First-principles data

With LDA on r²SCAN+rVV10 geometries, we obtain for a Pca2_1 Hf$_{0.5}$Zr$_{0.5}$O$_2$(111) ferroelectric capacitor with Pt(111) electrodes under short-circuit boundary conditions (6 cation planes thick, ordered alloy, fcc Pt strained to fit the film, abrupt single-domain model, polarization counted from cubic fluorite, with 1 O removed for each outermost cation at its top interface, polarized toward the top interface) (remark: not checked against measurements; an electrode reconstructed; the film became polar in the plane at an interface; an electrode reconstructed in the reference capacitor; includes any change in the interface's reconstruction) a reduction energy of the stoichiometric interface (relative to O$_2$ at 0 K, uncorrected) of 3.73 eV per O removed.
Calculations on atomic N on the Al/Ru-terminated RuAl(110) surface (1.3 N atoms/nm², most stable site) with RPBE on rescaled rev-vdW-DF2 geometries (remark: the same calculation in rev-vdW-DF2 missed its lab check on pure metals) yield an adsorption energy for NH$_3$(g) + * → N* + 3/2 H$_2$(g) (negative if exothermic) of 0.27 eV.
With rev-vdW-DF2, we obtain for an ordered monolayer of the sulfonic acid C18H38O3S (R-SO3H → RSO3* + H*, R = octadecyl, H* on a surface anion) on adsorbate-free AlN(10-10) (2.59 molecules per nm², 2 per cell) (remark: this kind of calculation missed its lab check; such changes were mostly too negative) a work function shift relative to the uncoated surface, from the vacuum potential step in the absence of band bending of -0.31 eV.
With transition-state theory with Eckart tunneling on PW6B95-D3(BJ)//ωB97X-D3(BJ), we obtain for the gas-phase abstraction Mo(PhEt)2 + CH3 → Mo(cyclo[C(CH2CH2)CHCHCHCHCH])(PhEt) + CH4 (PhEt: ethylbenzene) (remark: not checked against measurements) a log₁₀[k$_∞$(100 °C)/(cm³ molec⁻¹ s⁻¹)] of -17.8, a log₁₀[k$_∞$(200 °C)/(cm³ molec⁻¹ s⁻¹)] of -16.8, a log₁₀[k$_∞$(300 °C)/(cm³ molec⁻¹ s⁻¹)] of -16.1 and a log₁₀[k$_∞$(400 °C)/(cm³ molec⁻¹ s⁻¹)] of -15.6.
With r²SCAN+rVV10, we obtain for the band of the rock of CH3 bonded to N (the 3rd highest in wavenumber of 4 such; one mode per cell) at the reacting site before the step O-H* + O-SiMe2(NMe2)* → (O)2SiMe2* + HNMe2 (earlier: SiMe2(NMe2)2 binds at O-H and loses NMe2 as HNMe2) on OH-terminated amorphous InGaZnO$_4$ (6.9 OH nm⁻²) (1.2 nm² cell) (remark: such values missed their lab check in r2SCAN+rVV10; one small patch, and a learned potential made the glass) a band position (harmonic approximation) of 1118 cm-1 and a harmonic frequency of the deuterated isotopologue (D replacing H) of 855 cm-1.
With G0W0@ωB97X-D3(BJ)//ωB97X-D3(BJ), we obtain for gaseous Si(CF3)4 (name: tetrakis(trifluoromethyl)silane) a BE of occupied level 1 (levels counted from the highest, degeneracies grouped) of 13.4 eV, a BE of occupied level 2 (levels counted from the highest, degeneracies grouped) of 16.0 eV, a BE of occupied level 3 (levels counted from the highest, degeneracies grouped) of 16.3 eV, a BE of occupied level 4 (levels counted from the highest, degeneracies grouped) of 16.5 eV, a BE of occupied level 5 (levels counted from the highest, degeneracies grouped) of 16.8 eV and a BE of occupied level 6 (levels counted from the highest, degeneracies grouped) of 17.6 eV.
Calculations on an O atom (neighbours Ga at 1.85 Å (which has 4 O), In at 2.01 Å (5 O), In at 2.09 Å (5 O)) in amorphous InGaZnO_x (In/Ga/Zn molar ratio 1/2/1) (defect-free, quenched sample 5, 1 eV broadening, energy scale calibrated to ZnO's measured peak) with r²SCAN with a full core hole (remark: such values missed their lab check; a learned potential made the glass) yield a photon energy at which the O K-edge absorption cross section first reaches 0.25 Mb of 532.06 eV, an E$_{centroid}$ (O K-edge XAS, 528–548 eV) of 538.88 eV, an E$_{peak}$ (O K-edge XAS, peak 1 of 4) of 534.4 eV, a hν at the 2nd of 4 O K-edge absorption maxima of 537.3 eV, a hν at O K-edge XAS peak 3 of 4 of 541.1 eV and an O K-edge XAS peak position (4th of 4 peaks) of 543.7 eV.
Calculations on the Si-Ge bond-breaking step in wet etching of SiGe (modeled by the Si(GeH$_3$)(OH)F-GeH$_3$ cluster) by liquid water (3 further explicit waters, in pure water, associative path) with PBE0-D3(BJ)/SMD//B3LYP-D4 (remark: this method missed its lab check) yield a G(product complex) − G(separated reactants) at 25 °C of -73.1 kJ/mol.
Calculations on lithium impurity atoms dissolved in Os (No. 194) with RPBE on r²SCAN geometries (remark: the same calculation in r2SCAN missed its lab check on differences between solutes) yield an equilibrium E$_a$ for diffusion via vacancies, from the ground-state site of 5.50 eV.
With PBEsol ΔSCF on r²SCAN+rVV10 geometries, we obtain for a C atom (in C2H5; bonded to 2 H and C, and to Ti of the surface) of the adsorbed product of the step GaEt3 → GaEt2* + Et* on pristine TiN (100) facet (coverage 0.86 per nm²) (remark: not checked against measurements; the product may have lower forms) a C 1s core-level shift vs. C bonded to 3 H and C in gaseous TEGa (adsorbate-free surface work function added) of -4.13 eV.
With HSE06 on r²SCAN geometries, we obtain for an O atom (bonded to 2 Ga and 1 Zn at 1.83 to 1.89 Å) in amorphous Ga-Zn oxide (Ga:Zn = 2:1) (defect-free, quenched sample 5) (remark: such values missed their lab check; a learned potential made the glass) a ¹⁷O QCC (C_Q) of 6.23 MHz.
With PBEsol on HSE06 geometries, we obtain for an O vacancy with 2 N in place of 2 O beside it (charge 0; 0.2 Å into the amorphous InGa3Zn2O8 from the interface; nearest its centre are N at 1.2 Å, Ga at 1.2 Å and Hf at 1.8 Å) in a stack of a-HfO$_2$/a-InGa$_3$Zn$_2$O$_8$ stack (remark: atoms' shifts narrowly missed their lab check; one small model of the interface; includes a wider rearrangement of the stack; atoms move off their sites) a change in initial-state Ga 2p binding energy caused by the defect at one atom 1.2 Å from its centre of 0.04 eV, a change in initial-state Hf 4f binding energy caused by the defect at one atom 1.8 Å from its centre of -0.54 eV, a change in initial-state Zn 2p binding energy caused by the defect at one atom 2.4 Å from its centre of 0.48 eV, a defect-induced O 1s XPS binding energy shift in the initial-state approximation for the one atom of the lower-valued of 2 types located 2.7 Å from the center of the defect of -0.16 eV, a defect-induced O 1s XPS binding energy shift in the initial-state approximation for the one atom of the higher-valued of 2 types located 2.7 Å from the center of the defect of 0.57 eV and a change in initial-state O 1s binding energy caused by the defect at one atom 2.8 Å from its centre of -0.37 eV.